First-principles data

r2SCAN run on V2CuSn (space group C2/m) finished: D_calc = 7.70 g/cm³, energy above the convex hull of competing phases = 28 meV atom⁻¹, cohesion energy = 4.22 eV per atom, DOS at the Fermi level = 0.10 per eV per atom
r²SCAN+rVV10 run on ZrZnBi (space group P4/nmm), no spin finished: D_calc = 8.97 g/cm³, cohesion energy = 3.52 eV per atom, DOS at the Fermi level = 0.799 per eV per atom
r²SCAN+rVV10 run on CdTh5Te4 (space group P4/mmm) finished: D_calc = 10.42 g/cm³, energy above the convex hull of competing phases = 58 meV atom⁻¹, cohesion energy = 5.31 eV per atom, DOS at the Fermi level = 0.56 per eV per atom
r2SCAN run on MnNb12O11 (space group I4/mmm) finished: D_calc = 7.19 g/cm³, energy above the convex hull of competing phases = 242 meV atom⁻¹, cohesion energy = 6.45 eV per atom, DOS at the Fermi level = 0.36 per eV per atom
r2SCAN run on AlTi3N5 (space group C2/m) finished: D_calc = 4.29 g/cm³, energy above the convex hull of competing phases = 115 meV atom⁻¹, cohesion energy = 6.20 eV per atom, DOS at the Fermi level = 0.10 per eV per atom
r²SCAN+rVV10 run on ZnTiSb2O6 (space group I-42d) finished: D_calc = 4.99 g/cm³, energy above the convex hull of competing phases = 75 meV atom⁻¹, cohesion energy = 4.93 eV per atom
r2SCAN run on Zr7Ir2B10 (space group Cmmm) finished: D_calc = 8.34 g/cm³, energy above the convex hull of competing phases = 42 meV atom⁻¹, cohesion energy = 7.11 eV per atom, DOS at the Fermi level = 0.25 per eV per atom
r2SCAN run on Fe2AlSn (space group Fm-3m) finished: D_calc = 7.58 g/cm³, energy above the convex hull of competing phases = 338 meV atom⁻¹, cohesion energy = 3.88 eV per atom, DOS at the Fermi level = 1.14 per eV per atom
r²SCAN+rVV10 run on Fr4SnTe4 (space group P-42_1c) finished: D_calc = 5.27 g/cm³, energy above the convex hull of competing phases = 66 meV atom⁻¹
r2SCAN run on Be5BO5N (space group P3m1) finished: D_calc = 3.11 g/cm³, energy above the convex hull of competing phases = 62 meV atom⁻¹, cohesion energy = 6.33 eV per atom
r2SCAN run on Hf2FeAl3 (space group P63/mmc) finished: D_calc = 8.35 g/cm³, energy above the convex hull of competing phases = -13 meV atom⁻¹, cohesion energy = 5.19 eV per atom, DOS at the Fermi level = 0.55 per eV per atom
r2SCAN run on TaPd2Ge3 (space group Pbam) finished: D_calc = 10.12 g/cm³, energy above the convex hull of competing phases = 144 meV atom⁻¹, cohesion energy = 4.88 eV per atom, DOS at the Fermi level = 0.34 per eV per atom
r²SCAN+rVV10 run on YZrAsS5 (space group P2_1) finished: D_calc = 4.24 g/cm³, energy above the convex hull of competing phases = 57 meV atom⁻¹, cohesion energy = 5.05 eV per atom
r²SCAN+U run on CoFeVO5 (space group Pnma) finished: D_calc = 3.99 g/cm³, energy above the convex hull of competing phases = 37 meV atom⁻¹
r2SCAN run on ScGa2N3 (space group Imm2) finished: D_calc = 5.48 g/cm³, energy above the convex hull of competing phases = 33 meV atom⁻¹, cohesion energy = 5.14 eV per atom
r²SCAN+U+rVV10 run on CoSn2O6 (space group Pbcn) finished: D_calc = 6.79 g/cm³, energy above the convex hull of competing phases = 122 meV atom⁻¹